[transition-state theory on rev-vdW-DF2//r2SCAN+rVV10] amorphous SiO₂ with 4.1 OH/nm², reaction O-H* + Hf(MeCp)2Me(OMe) → O-Hf(MeCp)2Me* + MeOH (Hf(MeCp)2Me(OMe) = methoxo(methyl)bis(methylcyclopentadienyl)hafnium) at a full inhibitor layer of bis(dimethylamino)dimethylsilane (bound by SiMe2(NMe2)2 + H* → SiC4H12N* + C2H7N; 2.1 per nm²), 10 Pa gas pressure, 1.45 nm² cell (remark: not checked against measurements; one patch of a glass that a learned potential made; the slab has a lower form; with estimated vibrations): log10(r_net / s⁻¹) per site at 150 °C, competing reactions neglected = -16.7, log10(r_net / s⁻¹) per site at 250 °C, competing reactions neglected = -14.6, log10(r_net / s⁻¹) per site at 350 °C, competing reactions neglected = -13.2
[transition-state theory on HSE06-D3(BJ)//r2SCAN+rVV10] amorphous Al₂O₃ with 7.2 OH/nm², reaction Mo(C6H6)2 → Mo(C6H6)* + C6H6, 10 Pa gas pressure, 1.11 nm² cell (remark: r2SCAN+rVV10 missed its lab check on sticking probabilities; a higher saddle may lie on the way; a lower path may exist; a structure isn't fully relaxed; an upper limit; one patch of a glass that a learned potential made; other bonds change too; the slab has a lower form): log10(r_net / s⁻¹) per site at 150 °C, competing reactions neglected = -9.1, log10(r_net / s⁻¹) per site at 250 °C, competing reactions neglected = -7.2, log10(r_net / s⁻¹) per site at 350 °C, competing reactions neglected = -5.9, log10(r_net / s⁻¹) per site at 450 °C, competing reactions neglected = -4.9